DFT results

[r2SCAN] AlOs (space group Pm-3m, No. 221), Os–Al vacancy pair (remark: this method missed its lab check on diffusion in compounds; its lowest form is 2 × Os vacancy plus Os on Al's site; a lower path may exist; uses lower magnetic states in which it wasn't relaxed): migration barrier = 2.91 eV, activation energy of diffusion, formation plus migration (stoichiometric crystal at 300 °C) = 6.12 eV, migration barrier counted from the lowest metastable state on its path = 2.49 eV, saddle-point energy relative to the unreconstructed defect = 1.44 eV
[harmonic transition-state theory on r2SCAN+rVV10//rev-vdW-DF2] reaction AlH2(iPr-amd)* → AlH2* + iPr-amd* on Al/Co-terminated CoAl(110), iPr-amd: N,N'-diisopropylacetamidinate (remark: the same calculation in rev-vdW-DF2 missed its lab check on barriers; only an estimate, as no saddle converged; the slab's lower magnetic state isn't used; further bonds break past the saddle): log10 of the forward rate constant in s⁻¹ (200 °C) = -25.3, log10 of the forward rate constant in s⁻¹ (300 °C) = -18.5, log10 of the forward rate constant in s⁻¹ (400 °C) = -13.8, log10 of the backward rate constant in s⁻¹ (300 °C, per site at unit coverages) = -6.0, log10 of the reaction probability per collision from the gas (300 °C) = 0.0
[r2SCAN+rVV10] a-HfO2 (6.7 OH/nm²), surface O atom (bonded to Hf, and to Hf of the adsorbate; level with the adsorbate-free surface's top heavy atom) beside the adsorbed product of the step O-H* + HfCl4 → O-HfCl3* + HCl, at a coverage of 0.84/nm² (remark: one small patch, and a learned potential made the glass; the product may have lower forms): bond length O-Hf = 2.04 Å, bond length O-Hf (to the adsorbate) = 1.86 Å
[rev-vdW-DF2] an adatom of Pt on free-standing monolayer phosphorene (remark: not checked against measurements): formation energy when neutral (from fcc Pt) = 0.92 eV
[ωB97M-V/SMD//B3LYP-D4] Si-Si bond breaking by HO2⁻ in water via the O-O-preserving pathway for silicon modeled as a Si(OH)3-SiH3 cluster, associative pathway, 3 additional explicit waters, etchant concentration 1 mol/L (remark: this method missed its lab check): Gibbs energy of the product complex relative to the separated reactants (25 °C) = -99.8 kJ/mol
[collision theory for hard spheres 5 Å across] gas-phase reaction between In(CH3)3 and SiF2 yielding the insertion product In(SiF2CH3)(CH3)2 (remark: not checked against measurements; no saddle was found, and the real rate may be far lower; may be far slower at low pressure): log10 of an upper bound on the rate constant in cm³ molecule⁻¹ s⁻¹ (100 °C, high-pressure limit) = -9.5, log10 of an upper bound on the rate constant in cm³ molecule⁻¹ s⁻¹ (200 °C, high-pressure limit) = -9.4, log10 of an upper bound on the rate constant in cm³ molecule⁻¹ s⁻¹ (300 °C, high-pressure limit) = -9.4, log10 of an upper bound on the rate constant in cm³ molecule⁻¹ s⁻¹ (400 °C, high-pressure limit) = -9.4
[PW6B95-D3(BJ)//ωB97X-D3(BJ)] homogeneous gas-phase silylation step ZrF4 + SiH4 → Zr(SiH3)F3 + HF (remark: not checked against measurements): reaction enthalpy at 298 K = 220.9 kJ/mol
[r2SCAN] Ga-Zn-O in the amorphous phase (Ga:Zn at. ratio 1:1), Zn atom (neighbours O at 1.92, 1.93 and 2.00 Å; H at 1.67 Å; nearest metal Zn at 2.69 Å; 1.67 Å from the defect) at interstitial H (charge 0; as H on metal; nearest metals Zn at 1.7 Å, Zn at 1.9 Å, Ga at 3.1 Å, Zn at 3.4 Å and Ga at 3.6 Å) (remark: a learned potential made the glass; the structure isn't a minimum in HSE06; the isotropic part lacks core polarization; this form is never the stable one in HSE06): isotropic ⁶⁷Zn hyperfine coupling = 31.3 MHz, principal ⁶⁷Zn hyperfine value (smallest in size) = 15.8 MHz, principal ⁶⁷Zn hyperfine value (middle in size) = 25.3 MHz, principal ⁶⁷Zn hyperfine value (largest in size) = 52.8 MHz
[CCSD(T) with measured sublimation enthalpies] reaction 1/2 [RhCl(CO)2]2(g) + 1/6 (CH3)2NNH2(g) → Rh(s) + 1/3 HCN(g) + 2 CO(g) + HCl(g): reaction enthalpy at 298 K = 1.18 eV
[HSE06 (partly with r2SCAN force constants) + T-matrix and Boltzmann transport] zinc-blende AlAs (space group F-43m), Sb on Al's site, neutral, 1e20 defects/cm³ (remark: the same calculation in r2SCAN missed its lab check; from a small supercell, whose images affect the defect strongly; the force constants are rough): lattice thermal conductivity at 200 K = 28.0 W/(m K), lattice thermal conductivity at 400 K = 19.0 W/(m K), lattice thermal conductivity at 600 K = 14.7 W/(m K)
[ωB97X-D3(BJ)] bimolecular oxidative-addition reaction between IrCl(CO)2(g) and SiH2Cl2(g) producing IrH(SiHCl2)Cl(CO)2(g): Si-H distance (broken bond, in the product) = 2.25 Å, Si-H Mayer bond order (broken bond, in the product) = 0.19, Ir-Si distance (new bond in the product) = 2.29 Å, Ir-Si Mayer bond order (new bond in the product) = 0.96, Ir-H distance (new bond in the product) = 1.58 Å, Ir-H Mayer bond order (new bond in the product) = 0.75
[HSE06 ΔSCF on r2SCAN+rVV10 geometries] bare Ge(100), with buckled dimers (p(2×2)), Hf atom (in C9H24HfN3; bonded to 3 N, and to 2 Ge of the surface) of the adsorbed product of the step Hf(NEtMe)4 → Hf(NEtMe)3* + NEtMe*, coverage 0.78 per nm² (remark: not checked against measurements; the product may have lower forms; less sure, as electrons probably drifted into a level that the hole pulls down; less sure for a transition metal in a compound): core-level Hf 4f7/2 binding-energy shift (relative to Hf bonded to 4 N in gaseous Hf(NEtMe)4) = 0.58 eV
[LDA] monoclinic (P21/c) HfO2 with Al on 6.25% of the cation sites and Ta on 6.25% of the cation sites, clamped to the polar phase's (001) plane at 0% biaxial strain, in its own lowest orientation, one quasi-random Hf28Al2Ta2O64 cell (remark: not checked against measurements): shortest edge of the pseudocubic cell = 4.941 Å, middle edge of the pseudocubic cell = 5.178 Å, longest edge of the pseudocubic cell = 5.181 Å
[scalar-relativistic LDA] Cr + I system (two neutral atoms in free space), lowest state found, referenced to the free atoms (remark: not checked against measurements): interaction energy (1.3 Å apart) = 47.14 eV, interaction energy (1.4 Å apart) = 30.86 eV, interaction energy (1.5 Å apart) = 19.56 eV, interaction energy (1.6 Å apart) = 11.78 eV, interaction energy (1.8 Å apart) = 2.838 eV, interaction energy (2 Å apart) = -1.220 eV
[r2SCAN+rVV10] SF6 adsorbed on W(110)-(2×1)-O with 0.5 ML O in threefold hollows, molecular adsorption, coverage 0.88 nm⁻² (remark: at best metastable, as a reacted form is lower in r2SCAN+rVV10): net Bader charge on the adsorbate = -0.04 e, work function change on adsorption = -0.14 eV
[PBEsol ΔSCF on r2SCAN+rVV10 geometries] bare Cu(111) surface, Hf atom (in Cl3Hf; bonded to 3 Cl, and to Cu of the surface) of the adsorbed product of the step HfCl4 → HfCl3* + Cl*, at a coverage of 1.14/nm² (remark: not checked against measurements; the product may have lower forms; less sure for a transition metal in a compound): core-level Hf 4f7/2 binding-energy shift (relative to Hf bonded to 4 Cl in gaseous HfCl4, after adding the adsorbate-free surface's work function) = -3.09 eV
[transition-state theory on HSE06-D3(BJ)//r2SCAN+rVV10] a-SiO2 with 4.1 OH/nm², reaction O-H* + SiCl4 → O-SiCl3* + HCl (first ligand exchange), surface cell area 1.45 nm² (remark: r2SCAN+rVV10 missed its lab check on barriers; one patch of a glass that a learned potential made): log10 of the rate of crossing the barrier in s⁻¹ (from the gas at 1 Torr, per free site, 100 °C) = -7.0, log10 of the rate of crossing the barrier in s⁻¹ (from the gas at 1 Torr, per free site, 200 °C) = -5.5, log10 of the rate of crossing the barrier in s⁻¹ (from the gas at 1 Torr, per free site, 300 °C) = -4.5, log10 of the rate of crossing the barrier in s⁻¹ (from the gas at 1 Torr, per free site, 400 °C) = -3.8, log10 of the rate constant of crossing the barrier in s⁻¹ (from the adsorbed state, 100 °C) = -5.8, log10 of the rate constant of crossing the barrier in s⁻¹ (from the adsorbed state, 200 °C) = -2.3
[HSE06 on r2SCAN geometries] amorphous InGaZnO4 of low density (5.53 g/cm³), Zn atom (bonded to 4 O at 1.93 to 2.05 Å), defect-free, quenched sample 5 (remark: such values missed their lab check; a learned potential made the glass): quadrupole coupling C_Q of ⁶⁷Zn = 19.8 MHz
[r2SCAN+rVV10] polar o-HfO2 with 3.12% of the cations replaced by Mg and 1.56% of the O sites left vacant as compensation, (111) film, +3% biaxial strain, Hf31MgO63 SQS cell, homogeneous polarization switching with polar and spacer layers interchanged: mean travel of the anions relative to the cations = 0.468 Å, effective charge of an anion over its travel = -1.93 e
[HSE06 on r2SCAN geometries] amorphous indium gallium zinc oxide with an atomic ratio of In:Ga:Zn = 2:2:1, Zn atom (bonded to 5 O at 1.98 to 2.18 Å), sample 8, generated by quenching, no defect introduced (remark: such values missed their lab check; a learned potential made the glass): quadrupole coupling C_Q of ⁶⁷Zn = -22.6 MHz
[r2SCAN] amorphous indium gallium zinc oxide with an atomic ratio of In:Ga:Zn = 2:1:2, In atom (bonded to 5 O; 2.99 Å from the defect) at interstitial H (charge -1; as H on metal; nearest metals Ga at 1.7 Å, In at 1.9 Å, In at 3.0 Å, Ga at 3.0 Å and In at 3.2 Å) (remark: such values missed their lab check, which had only other elements; a learned potential made the glass; usually not the lowest form at this charge): quadrupole coupling C_Q of ¹¹⁵In = 165 MHz, field-gradient asymmetry η = 0.66
[rev-vdW-DF2] CH3CH2CH2CH2/Ru(0001) (remark: this method missed its lab check): formation energy (against CH4(g) and H2(g)) = 1.80 eV
[B2GP-PLYP-D3(BJ)//ωB97X-D3(BJ)] gas-phase dissociative electron attachment e⁻ + Pt(MeCp)Me → Pt(MeCp)⁻ (rearranged) + CH3 (remark: not checked against measurements; a ground state's spin is unsure): thermochemical threshold energy at 0 K = 1.32 eV
[HSE06 on r2SCAN geometries] amorphous indium gallium zinc oxide with an atomic ratio of In:Ga:Zn = 1:3:6, O atom (bonded to 3 Zn; 3.37 Å from the defect) at an O vacancy (charge +2; the missing O was bonded to 2 Ga and 2 Zn; nearest metals Zn at 2.4 Å, Ga at 2.4 Å, Zn at 2.5 Å, Ga at 3.0 Å and Zn at 3.1 Å) (remark: such values missed their lab check; a learned potential made the glass): quadrupole coupling C_Q of ¹⁷O = 5.21 MHz